Calculated properties

HSE06 run on tetragonal CuAg5(110) slab (space group P4/mmm, No. 123), slab thickness = 4.0 Å finished: computed bandgap energy = 0.00 eV
optB88-vdW run on TlSe-type GaInTe2 (space group I4/mcm, No. 140) finished: computed bandgap energy = 0.00 eV
HSE06 run on trigonal ScKSe2 (space group P-3m1, No. 164) finished: computed bandgap energy = 2.38 eV
HSE12 run on tetragonal RbCl2F (space group P4/mmm, No. 123) finished: computed bandgap energy = 4.79 eV
HSE06 run on orthorhombic Zn2AgLa(001) slab (space group Pnma, No. 62), slab thickness = 10.2 Å finished: computed bandgap energy = 0.00 eV
LDA run on monoclinic SnTiSSe3 (space group Pm, No. 6), 2D form, 2-layer finished: computed bandgap energy = 0.00 eV
AM05 run on monoclinic Zn2Sr4Sb3P (space group Cm, No. 8) finished: computed bandgap energy = 0.31 eV
HSE06 run on molybdenum dioxide, (111) thin film, ca. 8 Å thick, outermost oxygen exchanged for sulfur (remark: doubtful: the run may have ended in a false, metastable or unconverged electronic or spin state) finished: computed bandgap energy = 1.19 eV
r2SCAN run on Sc6SiSe5, (010) film, about 12 Å thick ({110} on the underlying cubic axes), with Y for the outermost Sc finished: computed bandgap energy = 0.00 eV
HSE06+D3 run on CaMgP2Se6 (space group R3), sheet, 1 layer finished: computed bandgap energy = 3.18 eV
HISS run on tetragonal HfFe2F8(110) slab (space group I-42m, No. 121), slab thickness = 3.5 Å (remark: doubtful: the run may have ended in a false, metastable or unconverged electronic or spin state) finished: computed bandgap energy = 4.46 eV
HISS run on Sr2FeNbO6 (space group P21/c) (remark: not the ground state) finished: computed bandgap energy = 3.72 eV; vs expt.: Sr2FeNbO6 (cubic double perovskite, Fm-3m): band gap 2.06 eV